Task: estimate the r2SCAN + T-matrix and Boltzmann transport result for a Nb-on-C substitution in β-silicon carbide (+3 charge state, Nb relaxes to an interstitial-like position next to the vacated site, phonon scattering by free carriers not included) (remark: this method missed its lab check on dopants that give free carriers; the defect's scattering is probably a little low; may not be converged in the phonon mesh).
Answer: phononic thermal conductivity at room temperature with 1 × 10¹⁷ defects per cubic centimeter 500 W m-1 K-1, kL (300 K, defect conc. 1e18 cm⁻³) 466 W m-1 K-1, κL at room temperature with 1 × 10¹⁹ defects/cm³ 333 W m-1 K-1 and lattice thermal conductivity (LTC) with 1 × 10^20 defects/cm^3 at room temperature 157 W m-1 K-1

Q: What does HSE06 (partly with r2SCAN force constants) + T-matrix and Boltzmann transport give for Fe on Al's site in wurtzite AlN in P63mc (neutral, 5 unpaired electrons, 1e20 defects/cm³, averaged over directions) (remark: the same calculation in r2SCAN missed its lab check; leaves out scattering by the defect's spin or reorientation)?
A: The lattice thermal conductivity κL at room temperature in the mass-only approximation for defect scattering is 227 W m-1 K-1 and the lattice thermal conductivity at room temperature with defect scattering from force-constant changes only is 299 W m-1 K-1.

Task: estimate the PBEsol (partly with r2SCAN force constants) + T-matrix and Boltzmann transport result for an Al-on-In substitution in indium gallium zinc oxide in R3m, rhombohedral (ordered model, q = 0, defect density 1e20 cm⁻³, orientational average) (remark: the same calculation in r2SCAN missed its lab check; the real, disordered material conducts heat much less well).
Answer: lattice thermal conductivity κL at room temperature in the mass-only approximation for defect scattering 21.7 W m-1 K-1 and lattice thermal conductivity at room temperature with defect scattering from force-constant changes only 22.5 W m-1 K-1

Q: What does r2SCAN + T-matrix and Boltzmann transport give for Y on C's site in C in Fd-3m (neutral, 1 unpaired electron) (remark: this method missed its lab check; leaves out scattering by the defect's spin or reorientation; rough, as a distortion around the defect is nearly unstable)?
A: The phononic thermal conductivity at room temperature with 1 × 10¹⁷ defects per cubic centimeter is 2310 W m-1 K-1, the kL (300 K, defect conc. 1e18 cm⁻³) is 2110 W m-1 K-1, the κL at room temperature with 1 × 10¹⁹ defects/cm³ is 1280 W m-1 K-1 and the lattice thermal conductivity (LTC) with 1 × 10^20 defects/cm^3 at room temperature is 327 W m-1 K-1.